Task: estimate the PBE result for RbMnCrCl6 (space group R3).
Answer: volume 25.8 Å³ per atom

Q: What does HSE06 give for MgZn3Se4 (magnesium zinc selenide) (space group No. 215)?
A: The volume is 23.9 Å³ per atom.

Q: What does r2SCAN+D4 give for NbSiBr7 (space group No. 143)?
A: The volume is 31.7 Å³ per atom.

Q: What does PBE give for Cs5FeO3I (space group No. 38)?
A: The volume is 38.0 Å³ per atom.